Computed values

With rev-vdW-DF2, we obtain for free-standing TiS3 monolayer with an H adatom (remark: depends on the cell's size; a carrier spreads over the cell; the same atoms are lower as another defect; such values missed their lab check) a trap level E_t − E_v (0/+) of 0.02 eV, a trap depth E_c − E_t (0/+) of 0.27 eV and a defect level ε(+1/0) with respect to the vacuum level of -5.56 eV.

Calculations on the transition state of the gas-phase oxygen transfer WCp2 + N2O → WOCp2 + N2 (triplet path) with ωB97X-D3(BJ) yield a length of the breaking N–O bond of 1.30 Å, a Mayer bond order of the breaking N–O bond of 1.17, a forming W–O bond length of 2.47 Å and a MBO of the forming W–O bond of 0.35.

With RPBE, we obtain for a C(i) center in Co (P6_3/mmc) (ferromagnetic, CH4 and H2 partial pressures of 1 bar each, assuming no compound formation) (remark: this method missed its lab check on heats of solution) a log10 of the carbon solubility (atoms per host atom) at 100 °C of -19.3, a log10 of the carbon solubility (atoms per host atom) at 400 °C of -8.4 and a log10 of the carbon solubility (atoms per host atom) at 800 °C of -3.2.

Calculations on Sb on Nb's site in Nb2N (P-31m) (rich limits set by the pure elements or spontaneous vacancies, ignoring other compounds) with r²SCAN (remark: not checked against measurements) yield a Sb impurity formation energy in the Nb-rich limit, referenced to bulk Sb of 3.90 eV and a Sb impurity formation energy in the N-rich limit, referenced to bulk Sb of 2.32 eV.

Calculations on a surface Cu atom (bonded to 9 Cu, and to N of the adsorbate; 0.2 Å above the adsorbate-free surface's top heavy atom; one of 4 alike) beside the adsorbed product of the step Ti(NMe2)3* → Ti(NMe2)2* + NMe2* (earlier: Ti(NMe2)4 dissociates at its bond to NMe2) on clean Cu(111) surface (surface coverage 1.14 nm⁻²) with r2SCAN on r2SCAN+rVV10 geometries (remark: the product may have lower forms) yield a Bader charge on Cu in the ground state of 0.18 e and a final-state Bader charge of Cu, including the core-hole charge of 0.68 e.

Calculations on a surface Ga atom (bonded to 3 N, and to F of the adsorbate; 0.1 Å below the adsorbate-free surface's top heavy atom; one of 2 alike) beside the adsorbed product of the step WF6 → WF5* + F* on bare GaN (10-10) substrate (surface coverage 1.01 nm⁻²) with PBEsol ΔSCF on r2SCAN+rVV10 geometries (remark: its lab check passed, but had no case like this; the product may have lower forms) yield a XPS chemical shift of Ga 2p3/2 from the substrate component of 0.47 eV.

Calculations on one He atom captured by the Hf monovacancy in HfN (Fm-3m) with r²SCAN (remark: not checked against measurements) yield a base-10 logarithm of the number of vacancies per host atom needed to bind half of the helium atoms at 100 °C of -49.5, a base-10 logarithm of the number of vacancies per host atom needed to bind half of the helium atoms at 400 °C of -27.6 and a base-10 logarithm of the number of vacancies per host atom needed to bind half of the helium atoms at 800 °C of -17.5.

With harmonic transition-state theory on RPBE//rev-vdW-DF2, we obtain for the reaction Ru(tmm)(CO)3* → Ru(CO)3* + tmm* on Al/Ru-terminated RuAl(110) (tmm: trimethylenemethane) (remark: DFT didn't follow the whole path) a log10 k_b (s⁻¹ per site, unit coverages) at 300 °C of 2.6 and a log10 of the probability of reaction per surface impingement from the gas at 300 °C of -0.8.

Calculations on an O atom (bonded to 2 In, 1 Ga and 1 Zn; to 1 In, 1 Ga and 1 Zn without the defect; 3.67 Å from the defect) at an O vacancy with one H 3.5 Å away (charge -1; as H on metal; the missing O was bonded to 1 In and 3 Zn; the metals nearest to the vacant site are In at 1.6 Å, In at 1.8 Å, Zn at 2.0 Å, Zn at 3.6 Å and In at 3.9 Å) in non-crystalline InGaZnO4 formed by cooling at 270 kelvin per picosecond with r²SCAN (remark: not checked against measurements; a learned potential made the glass; metals trap two of the electrons, and in HSE06 such forms are almost never as stable as charge +1; includes a lasting rearrangement of the glass; without the cell's charged background, about 0.2 eV higher per unit of positive charge; with the core hole its sign may differ) yield an O 1s binding energy shift without final-state effects, relative to the O average in the defect-free film of 0.55 eV and an O 1s binding energy shift without final-state effects, relative to the same atom in the absence of the defect of 0.52 eV.

With r²SCAN, we obtain for an O atom (bonded to 1 Ga and 2 Zn; 3.56 Å from the defect) at interstitial H (charge -1; as H on metal; nearest metals Zn at 1.7 Å, Ga at 1.7 Å, Ga at 2.7 Å, Zn at 2.8 Å and Zn at 3.1 Å) in amorphous Ga-Zn oxide (Ga:Zn = 1:2) (remark: not checked against measurements; a learned potential made the glass; usually not the lowest form at this charge; without the cell's charged background, about 0.2 eV higher per unit of positive charge; with the core hole its sign may differ) an O 1s binding energy shift without final-state effects, relative to the O average in the defect-free film of -0.24 eV and an O 1s binding energy shift without final-state effects, relative to the same atom in the absence of the defect of 0.07 eV.

Calculations on monoclinic ZrO2, space group P21/c, doped with scandium (12.5% of cation sites) and containing 3.12% compensating oxygen vacancies (Zr28Sc4O62 SQS supercell, one configuration, matched to the polar phase's (111) plane at +2% biaxial strain, own lowest-energy orientation) with LDA (remark: not checked against measurements) yield a shortest axis of the pseudocubic unit cell of 4.936 Å, a pseudocubic lattice parameter b_pc, with a_pc ≤ b_pc ≤ c_pc of 5.051 Å and a largest of the three pseudocubic cell lengths of 5.292 Å.

With HSE06, we obtain for interstitial O near the a-ZrO2/a-Al2O3 interface (d = 0.9 Å from interface 1 into a-Al2O3, first shell: 2 Al / 1 Zr (charge +2), 3 Al (charge -2)) (remark: one site in one model; its depth differs with its charge) a net spin magnetic moment in charge state -2 of 0.00 μ_B, a distance from the O atom to its nearest bonded neighbor, Al, in the -2 charge state of 1.776 Å and a net atomic charge on the O atom from IAO population analysis, charge state -2 of -0.91 e.

Calculations on rutile GeO2 (P42/mnm) with a 6.25% Sn fraction on the Ge sublattice (2.2×10²¹ cm⁻³) (neutral dopants on a regular lattice, r2SCAN cell of the dopant-free crystal, SOC off) with HSE06 on r2SCAN geometries (remark: this method missed its lab check) yield a calculated change in the gap between the host-like VBM and CBM on doping of 0.142 eV.

With DD-PBE0 on HSE06 geometries, we obtain for Os on Hf's site in monoclinic HfO2 (P21/c) (charge 0, spin 1, about C1 symmetry, nucleus: O with 1 Os at 2.09 Å and 3 Hf at 2.16 to 2.29 Å, 2.09 Å from the atom with the most spin) a ¹⁷O isotropic hyperfine coupling constant of -6.11 MHz, an anisotropic ¹⁷O hyperfine coupling constant b (A∥ = a + 2b) of 2.77 MHz, a nuclear quadrupole coupling constant of ¹⁷O of -2.83 MHz and an integrated spin magnetization in the atom's Voronoi volume of 0.062 electrons.

Calculations on the reaction Ir(cod)(Cp)* → Ir(cyclo[CCH2CH2CHCHCH2CH2CH])(Cp)* + H* on Ir(211) precovered with 7.7 NH per nm² (1.82 nm² cell, cod: 1,5-cyclooctadiene) with harmonic transition-state theory on optB88-vdW//rev-vdW-DF2 (remark: the same calculation in rev-vdW-DF2 missed its lab check on clean surfaces' barriers; an adsorbate's ring lies on the surface, and has nearly left its metal; may be too fast, as any rise to the separated fragments isn't counted) yield a base-10 logarithm of the forward reaction rate constant in s⁻¹ at 200 °C of 6.3, a base-10 logarithm of the forward reaction rate constant in s⁻¹ at 300 °C of 7.7 and a base-10 logarithm of the forward reaction rate constant in s⁻¹ at 400 °C of 8.7.

With r²SCAN, we obtain for Os migration by the vacancy mechanism in Ti5Si3 (P63/mcm) (on Ti's site, paired with a vacancy of Ti) (remark: this method missed its lab check) an activation energy for diffusion with a frozen-in vacancy concentration of 3.25 eV.

Calculations on the reaction AlCl2* + F* + HCl(g) → AlCl3* + HF(g) at a top Al atom (originally bonded to 6 F) on (01-12) surface of α-AlF3 at its hexacoordinate site (periodic surface cell, 1.92 nm² in area) with ωB97M-V//r2SCAN+rVV10 (remark: not checked against measurements; a state may be metastable) yield a ligand uptake energy (negative = exothermic) of 1.23 eV.

Calculations on a gain peak (mostly the symmetric N-H stretch of hydrogen-bonded NH2 bonded to Si) in the infrared difference spectrum (after less before, reacting groups only, field normal to the surface, 20 cm-1 line width) of the step N-H* + Ru(EtCp)(dmpd) → N-Ru(EtCp)* + Hdmpd (dmpd = 2,4-dimethylpentadienyl) on β-Si3N4(0001) with 6.0 NH2 and 6.0 NH per nm² (1.5 nm² cell) with r2SCAN+rVV10 (remark: not checked against measurements; the product may have lower forms) yield a gain in integrated IR intensity per cell, taken as that of one line of matching height of 26 km/mol.

Calculations on C migration by the interstitial mechanism in ZrB2 (P6/mmm) (on the way C takes a site of B and pushes that atom out, in the fastest direction, within the (001) plane) with r2SCAN+rVV10 + harmonic transition-state theory on rescaled r2SCAN geometries and vibrations (remark: not checked against measurements; most of the impurity would be trapped at vacancies, so a measured diffusivity would be lower) yield a log10 of the diffusion coefficient in m²/s at 100 °C of -23.5, a log10 of the diffusion coefficient in m²/s at 400 °C of -15.7, a log10 of the diffusion coefficient in m²/s at 800 °C of -12.1, an effective activation energy of diffusivity, −k_B d(ln D)/d(1/T), at 400 °C of 1.30 eV and a common logarithm of the diffusion frequency factor D₀ in m²/s at 400 °C of -6.0.

With r2SCAN+rVV10 with PBEsol's Born charges and ε∞, we obtain for CaO:Mg (rock salt, 2 Mg_Ca in 16 f.u.) (one quasi-random cell, stress-free, space group Fmmm, pseudocubic axes a ≤ b ≤ c, single domain at 0 K and fixed strain) (remark: this method missed its lab check) a directionally averaged static relative permittivity ε_r of 16.7, an ε_s along a of 16.5, a static relative permittivity along the b axis of 16.8 and a zero-frequency relative permittivity for E ∥ c of 16.8.

Calculations on polar orthorhombic (Pca21) ZrO2 with La on 6.25% of the cation sites, Sc on 6.25% of the cation sites and compensating vacancies on 3.12% of the O sites (stress-free, one quasi-random Zr28La2Sc2O62 cell, lowest unconstrained path found for polarization reversal in 32 formula units) with HSE06 on r2SCAN+rVV10 geometries (remark: not checked against measurements; a more distorted form of the stress-free polar phase is lower; the saddle is unconfirmed) yield a switching barrier E_b of 11.4 meV per formula unit.

With LAK ΔSCF on r2SCAN geometries, we obtain for an In atom (neighbours O at 2.04, 2.07, 2.19, 2.19 and 2.30 Å; nearest metal In at 3.01 Å; 3.29 Å from the defect) at an O vacancy (charge +2; the missing O was bonded to 3 In; nearest metals In at 2.3 Å, In at 2.4 Å, In at 3.3 Å, In at 3.4 Å and In at 4.0 Å) in In2O3 with an amorphous structure (remark: not checked against measurements; a learned potential made the glass; includes a lasting rearrangement of the glass; without the cell's charged background, about 0.2 eV higher per unit of positive charge) a core-electron binding energy shift ΔCEBE of In 3d from the In mean in the defect-free film of 0.28 eV.

Calculations on a Si dangling bond back-bonded to three Si atoms near the SiO2/Si(001) interface (model 3) (0.8 Å into the Si from interface 2, total charge 0, reaction: Si• + HF → Si-F + H) with r2SCAN + transition-state theory with a kT/h prefactor (remark: one path at one site in one model; the released atom ends up bonded, not free; the products have a lower arrangement; not checked against measurements) yield a log10 of the reverse-reaction rate per second with zero-point vibrational energy correction, 125 °C of -4.1 and a log10 of the reverse-reaction rate per second with zero-point vibrational energy correction, 400 °C of 3.1.

Calculations on the reaction B-O-H* + SiCl4 → B-O-SiCl3* + HCl (next cycle's ligand exchange; following O-H* + BCl3 → O-BCl2* + HCl and then O-BCl2* + H2O → O-BCl(OH)* + HCl and then O-BCl(OH)* + H2O → O-B(OH)2* + HCl; the grafted B is bonded to one O of the surface) on α-cristobalite SiO2(101) with 4.9 single silanols per nm² (1.63 nm² cell) with transition-state theory on HSE06-D3(BJ)//r2SCAN+rVV10 (remark: r2SCAN+rVV10 missed its lab check on barriers) yield a log10 k for the surface reaction of the adsorbed reactant (k in s⁻¹, 300 °C) of 1.7 and a log10 k for the surface reaction of the adsorbed reactant (k in s⁻¹, 400 °C) of 3.2.

With rev-vdW-DF2, we obtain for HCHO* → CH2* + O* on Ru(0001) at a precoverage of 1.3 COD per nm² (1.59 nm² cell, cod: 1,5-cyclooctadiene) (remark: this method missed its lab check on clean surfaces' barriers) an activation energy (E_a) relative to the adsorbed reactant state of 0.87 eV and a reverse barrier referenced to the products adsorbed separately of 1.89 eV.

With PBEsol, we obtain for Mg_5 on bare β-Mo2N-type tetragonal W2N(001) (without surface reaction) (remark: the same calculation in r2SCAN+rVV10 missed its lab check; a larger cell may hold a lower, longer shape; the surface is metastable, as it has a lower form) a heaped or upright minus flat-lying energy difference of 1.36 eV.

With r2SCAN-D4//ωB97X-D3(BJ), we obtain for the metathesis reaction SnH3Cl + SiH4 → SnH4 + SiH3Cl in the gas phase (remark: not checked against measurements) a ΔH_rxn at 298 K of -2.4 kJ/mol.

With r²SCAN, we obtain for a Nb(In) center in ordered In0.5Al0.5P (P-4m2) a Nb–P nearest-neighbour bond length for charge +2 of 2.43 Å, an off-centre displacement of the Nb atom at charge +2 of 0.03 Å, a Nb–P nearest-neighbour bond length for charge +1 of 2.46 Å, an off-centre displacement of the Nb atom at charge +1 of 0.02 Å, a Nb–P nearest-neighbour bond length for charge 0 of 2.48 Å and an off-centre displacement of the Nb atom at charge 0 of 0.01 Å.

Calculations on Be on Si's site next to N on C's site in 4H-SiC (P63mc) (4H polytype, charge 0, spin 1/2, on the hexagonal site of C and the hexagonal site of Si, about Cs symmetry, nucleus: Si with 4 C at 1.86 to 1.91 Å, 1.86 Å from the atom with the most spin, mean of 2 alike) with PBEsol on HSE06 geometries (remark: the isotropic part lacks core polarization) yield an isotropic hyperfine constant a(²⁹Si) of 14.9 MHz and a ²⁹Si anisotropic HFCC A_aniso (A∥ = A_iso + 2A_aniso) of -1.01 MHz.

With HSE06, we obtain for an Au(Sn) center in rutile SnO2 (P4_2/mnm) (charge -1, spin 1, about D2h symmetry, nucleus: O with 2 Sn at 2.02 Å and 1 Au at 2.13 Å, 2.13 Å from the atom with the most spin, mean of 2 alike) (remark: the ground state is unsure) a ¹⁷O isotropic hyperfine coupling constant of -59.9 MHz, an anisotropic ¹⁷O hyperfine coupling constant b (A∥ = a + 2b) of -10.5 MHz, a nuclear quadrupole coupling constant of ¹⁷O of 7.62 MHz, a nuclear quadrupole coupling asymmetry η of 0.12, an integrated spin magnetization in the atom's Voronoi volume of 0.127 electrons and a PAW-sphere s spin population of the atom of 0.014 electrons.

Calculations on SiH2Cl2(ads) → SiH2Cl(ads) + Cl(ads) on Si-terminated NiSi2(111), CH2CHCH2-precovered at 5.2 nm⁻² (slab area 1.15 × 10⁻¹⁴ cm² per cell) with harmonic transition-state theory on RPBE//rev-vdW-DF2 (remark: the surface itself rearranges; the layer has a lower arrangement that the search missed; the layer rearranges into a higher form than its reference, and a lower one may exist; the search may have missed a lower arrangement of the layer; the barrier may be too low, as DFT didn't follow the whole path) yield a log10 k_b (s⁻¹ per site, unit coverages) at 300 °C of 3.0.

With harmonic transition-state theory on optB88-vdW//rev-vdW-DF2, we obtain for Rh(acac)2* + H* → Rh(acac)* + Hacac* on Rh(100) (Hacac: acetylacetone (enol), acac: acetylacetonate) (remark: the same calculation in rev-vdW-DF2 missed its lab check on barriers; the saddle is only one stage's, and another may be higher; DFT didn't follow the whole path) a log₁₀(k_1/s⁻¹), forward step, per site with θ = 1 for each adsorbed reactant, T = 200 °C of 1.7, a log₁₀(k_1/s⁻¹), forward step, per site with θ = 1 for each adsorbed reactant, T = 300 °C of 3.7, a log₁₀(k_1/s⁻¹), forward step, per site with θ = 1 for each adsorbed reactant, T = 400 °C of 5.2 and a log10 k_b (s⁻¹ per site, unit coverages) at 300 °C of 3.8.